Simulation summary

| Compound | Case | Functional | Remark | ⁷¹Ga quadrupole coupling constant (C_Q) [MHz] |
|---|---|---|---|---|
| amorphous phase of InGaZnO4 (3 K/ps quench) | Ga atom (bonded to 4 O; to 5 O without the defect; 2.75 Å from the defect) at an O vacancy holding one H (charge -1; as H on metal; the missing O was bonded to 1 In, 1 Ga and 2 Zn; nearest metals Ga at 1.2 Å, Ga at 1.7 Å, Ga at 2.8 Å, Zn at 3.0 Å and In at 3.3 Å) | HSE06 on r2SCAN geometries | such values missed their lab check; a learned potential made the glass; it may ionize in a larger cell; metals trap two of the electrons, and in HSE06 such forms are almost never as stable as charge +1 | 14.8 |